Simulation summary

r2SCAN molecular dynamics gives the recoil ejection of Cu from the surface of adsorbate-free Cu(100) (5.133 eV of kinetic energy imparted along the outward normal to the outermost Cu, bound to the surface by 8 Cu–Cu bonds, 1.01 nm² supercell at 0 K, one MD run) (remark: may be off, as the trajectory didn't conserve energy well) a greatest force pulling the Cu back of 1.76 eV/Å, a rise of the Cu at the greatest force of 1.19 Å, an angle of its flight from the normal (as the Cu comes clear) of 6 degrees, a kinetic energy of its lateral motion (as the Cu comes clear) of 0.01 eV, a kinetic energy of the slab (as the Cu comes clear) of 0.19 eV and a largest displacement in the slab (as the Cu comes clear) of 0.22 Å.